Simulation summary

Within DD-PBE0 on HSE06 geometries, the V_Ge–F_i pair in diamond-cubic germanium [Fd-3m, #227] (at the measured lattice, charge 0, spin 1/2, about Cs symmetry, nucleus: Ge with 3 Ge at 2.46 to 2.57 Å and 1 F at 2.82 Å, 3.75 Å from the atom with the most spin, mean of 2 alike) (remark: sensitive to the k-mesh) is found to have a local spin population from Voronoi analysis of 0.016 electrons.